DFT results

| compound | space group | case | theory | remark | result |
|---|---|---|---|---|---|
| CaLaNi6Pd2B2 | P6/mmm | - | DFT-r2SCAN | - | interband imaginary permittivity ε″ at 3 eV 12; interband imaginary permittivity ε″ at 5 eV 6.6 |
| Pd13La3B2 | #191 | - | DFT-r2SCAN | - | ⟨ε_2^inter⟩ (800–2500 nm) 40 |
| WV3 | #71 | - | DFT-r2SCAN | - | real part of the dielectric function at 633 nm 0.57; imaginary part of the dielectric function at 633 nm 25 |
| Ni3RuSi4 | Pm | - | DFT-r2SCAN | metallic, and in good metals electrons carry most of the heat | electronic part of the thermal conductivity at 300 K derived from the electrical resistivity via the W–F law 29 W m-1 K-1; Pugh's ratio B/G 1.80; longitudinal speed of sound 7.20 km s⁻¹; shear sound velocity 4.06 km s⁻¹; average speed of sound 4.52 km s⁻¹; Debye temperature θ_D 583 K; minimum lattice thermal conductivity 1.6 W m-1 K-1 |
| AlAu6Sc5 | #71 | - | DFT-r2SCAN | - | average Bader volume per Sc atom 10.9 Å^3; average Bader volume per Au atom 26.9 Å^3; average Bader volume per Al atom 8.6 Å^3 |
| IrTi2Ba4O10 | #64 | - | r2SCAN shifted to the HSE06 gap | - | RI (long-wavelength limit) 2.15; ε_∞ 4.60; refractive index at 589 nm 2.22; static electronic birefringence 0.120; birefringence Δn at 589 nm 0.131; threshold energy for direct absorption of 1 per micrometer 2.36 eV |
| C16H14F2O3S | #1 | - | r2SCAN+rVV10 shifted to the HSE06 gap | - | RI (long-wavelength limit) 1.75; ε_∞ 3.05; refractive index at 589 nm 1.78; static electronic birefringence 0.110; birefringence Δn at 589 nm 0.121; constringence 26 |
| Al2ZnHf6 | #189 | - | DFT-r2SCAN | - | heat of formation -0.26 eV/atom |
| V5ScSi5 | #12 | - | DFT-r2SCAN | - | heat of formation -0.64 eV/atom |
| HfMgSc2 | #166 | - | DFT-r2SCAN | - | total magnetic moment per atom 0.00 μ_B/atom |
| Ni2CoTi3 | #123 | - | DFT-r2SCAN | - | reflectance at 450 nm 51 %; reflectance at 550 nm 44 %; reflectance at 633 nm 39 %; reflectance at 650 nm 39 % |
| Ac3Ga2RhO9 | P-3m1 | - | r2SCAN+SOC | - | valence-band spin-splitting energy 0.00 meV; valence-band spin-splitting coefficient α 0.00 eV Å; conduction-band spin splitting Δ_c 0.00 meV; coefficient α of the linear-in-k spin splitting in the conduction band 0.00 eV Å |
| Cu2MgSr2 | #127 | - | DFT-r2SCAN | - | shear elastic modulus 12.4 GPa; elastic modulus (E) 33.1 GPa; Poisson's ratio (μ) 0.33; mass density 4.02 g cm⁻³; bulk modulus (K) 32.4 GPa; universal anisotropy 5.6 |
| ZrInLiS4 | #74 | - | DFT-HSE06 | - | calculated lowest direct bandgap 2.14 eV; calculated band-gap energy (incl. SOC) 2.07 eV |
| Sc2TiNi4Ge4 | Immm | - | DFT-r2SCAN | - | Sc-3d N(E_F) per eV per Sc atom 0.58; Ti-3d N(E_F) per eV per Ti atom 1.29; Ni-3d N(E_F) per eV per Ni atom 0.62; Ge-4s N(E_F) per eV per Ge atom 0.015; Ge-4p N(E_F) per eV per Ge atom 0.29 |
| C8H12Cl4N4S2Zn | P-1 | - | r2SCAN+rVV10 | - | electron m* at 19° relative to [1−10] 1.3 m0; electron m* at 30° relative to [11−1] 2.9 m0; electron m* at 12° relative to [101] 4.9 m0 |
| AgIrCa4 | #15 | - | DFT-r2SCAN | - | volume per atom 29.0 Å^3/atom |
| MgZnAl | Pnma | - | DFT-r2SCAN | metallic, and in good metals electrons carry most of the heat | Pugh's ratio B/G 1.97; longitudinal speed of sound 5.58 km s⁻¹; shear sound velocity 3.07 km s⁻¹; average speed of sound 3.42 km s⁻¹; Debye temperature θ_D 392 K; minimum lattice thermal conductivity 0.96 W m-1 K-1 |
| Ga2Ca6Sb | #71 | Sb-121 Moessbauer spectrometry | DFT-r2SCAN | - | site-averaged isomer shift δ_IS (rel. to InSb) 0.68 mm/s |
| Ti4La3O12 | #62 | - | r2SCAN+U shifted to the HSE06 gap | - | index of refraction for a-polarized light (589 nm) 2.10; n (E ∥ b, λ = 589 nm) 1.88; refractive index n in the crystallographic c direction at λ = 589 nm 2.13 |
| Ni3OF5 | #31 | - | r2SCAN+U shifted to the HSE06 gap | - | RI (long-wavelength limit) 1.69; ε_∞ 2.84; refractive index at 589 nm 1.74; static electronic birefringence 0.054; birefringence Δn at 589 nm 0.065; constringence 13 |
| Nb4MoRh | P2/m | - | DFT-r2SCAN | - | interband imaginary permittivity ε″ at 3 eV 19; interband imaginary permittivity ε″ at 5 eV 16 |
| CrVSi4 | #12 | - | DFT-r2SCAN | - | V-3d N(E_F) per eV per V atom 1.13; Cr-3d N(E_F) per eV per Cr atom 0.88; Si-3p N(E_F) per eV per Si atom 0.068 |
| GaCeO3 | #62 | - | r2SCAN+U | - | valence-band effective DOS at 300 K 5.8e+20 per cm³; energy offset ΔE to the next same-spin valence band 0.00 eV; energy distance to the opposite-spin VBM 2.67 eV |